{"compound": "AlAsGaN", "space_group": "P2221", "method": "DFT (PBEsol)", "remark": "without LO-TO splitting", "maximum zone-center phonon frequency (no LO-TO splitting) [1/cm]": 537}